DFT results

Zn3S2Se (C222), +1.2% uniaxial strain along [010] | Stillinger-Weber (force field) (remark: doubtful: it relaxed to a cell whose proportions differ from the given one's by over 8%) | strain energy per atom 0.275 meV atom⁻¹ | axial stress under uniaxial loading (tensile positive) 0.355 GPa
BiNb2PS4 (P-3m1) | PET-OMAD-S (machine-learned potential) | E_f -0.76 eV per atom
K2MnF4 (I4/mmm), (001) in-plane biaxial strain of -0.5% | DFT (PBEsol) | (001) out-of-plane strain 0.388 %
GaBNSb (P3m1), +3.6% shear strain between [11-20] and [1-100] | PET-OMat-S (machine-learned potential) | strain energy per atom 3.640 meV atom⁻¹ | shear component of the stress tensor 2.114 GPa
LiNbO3 (Pnma) | DFT (PBEsol) (remark: doubtful: it includes the strain energy of another functional's geometry) | E_f -2.56 eV per atom; vs expt.: LiNbO3 (R3c): formation enthalpy -1338 kJ/mol
Sn2GePb (P3m1), [0001] axis strained by -3%, remaining dimensions unchanged | DFT (PBEsol) | calculated band gap E_g 0.00 eV
SrSi2 (P-3m1) | DFT (PBE) | directionally averaged resistivity–mean free path product 35.51 10⁻¹⁶ Ω m² | ρλ perpendicular to the c-axis 31.15 10⁻¹⁶ Ω m² | ρ × λ parallel to the c axis 49.27 10⁻¹⁶ Ω m² | polycrystalline Poisson's ratio ν (Hill average) 0.246 | polycrystalline longitudinal sound velocity 5.450 km/s | S-wave velocity of the polycrystalline material 3.164 km/s
GaAlAsSb (P3m1) | SevenNet-0+D3(BJ) (machine-learned potential) | modulus of rigidity (Hill average) 19.55 GPa | E_VRH 52.54 GPa | C11 85.88 GPa | C12 42.55 GPa | C13 38.10 GPa | C33 95.78 GPa
MnBr2, nanosheet, biaxial in-plane strain ε = +1% | DFT (PBE) | electron affinity (EA) 4.42 eV
Cs2NaAlCl6 (Fm-3m), (001) in-plane biaxial strain of -3% | PBE+D3(BJ) (remark: doubtful) | hole effective mass (harmonic mean over directions) 1.486 m0
Sc2InGaO6 (P-3m1), biaxially strained by +1.6% in the (0001) plane, cell otherwise fixed | DFT (PBEsol) | conduction-band effective mass 0.28 m0
hcp Cu, biaxially strained by +2.25% in the (10-10) plane, cell otherwise fixed | GFN1-xTB (tight binding) | strain energy per atom 7.188 meV atom⁻¹ | mean in-plane stress σ_∥ (positive = tensile) 3.107 GPa
WS2, nanosheet, biaxial in-plane strain ε = +3% | DFT (PBEsol) | wavenumber of the lowest-lying optical phonon at the Brillouin zone centre (negative if imaginary) 286.4 cm⁻¹
purple plague (AuAl2) (Fm-3m), at 8 GPa | MS2 | density of electronic states g(E) within roughly 0.2 eV on either side of the Fermi level 0.287 states/eV per atom | ⟨v_F⟩ 11.21 10⁵ m/s
RuCoAl2 (P4/mmm) | DFT (PBE) | density of electronic states g(E) within roughly 0.2 eV on either side of the Fermi level 0.555 states/eV per atom | ⟨v_F⟩ 3.959 10⁵ m/s
Fe3NiSi (P213), +1.2% biaxial strain in the (001) plane | SevenNet-l3i5 (machine-learned potential) | atomic volume 11.5 Å3/atom
WMoN2 (P-6m2), P-6m2 site ordering, fraction of unlike pairs = 62% | DFT (PBE) | calculated band gap E_g 0.00 eV
CdHgSSe (R3m) | DFT (LDA) | bulk elastic modulus 62 GPa
TiBiFe2O6 (R3) | DFT (PBE) | magnetic moment 0.01 Bohr magnetons per atom
Ta2Nb3N5 (Cm) | PET-MAD-S 1.6 (machine-learned potential) | wavenumber of the lowest-lying optical phonon at the Brillouin zone centre (negative if imaginary) 158.6 cm⁻¹
Mg2SnSiO6 (R3), +2.25% biaxial strain in the (10-10) plane | SCAN | calculated direct band gap 3.826 eV
MgCu4O5 (P6_3mc) | DFT (PBEsol) | magnetic moment 0.01 Bohr magnetons per atom
ZrS2, nanosheet, biaxial in-plane strain ε = +1.5% | DFT (LDA) | VBM depth below vacuum 6.59 eV
Rb3NaMg4F12 (Im-3m), (111) in-plane biaxial strain of +2.25% | DFT (PBE) (remark: doubtful) | hole effective mass (harmonic mean over directions) 2.775 m0